DFT results

Formula	Case	Theory	Mean Pb–O_phosphoryl distance [Å]	Mean Pb–O(H2O) bond length [Å]	H-bond count with outer waters (solute as donor)	Number of hydrogen bonds accepted from outer-sphere water molecules
[Pb(HPO₄)(H₂O)₃] in water	pyramidal, with the ion at the apex, singlet, ligand bound by 1 phosphoryl O, protonated at phosphoryl O; ligand, in any protonation state: phosphate	B3LYP-D4/C-PCM with 12 explicit outer waters	2.348	2.577	5	7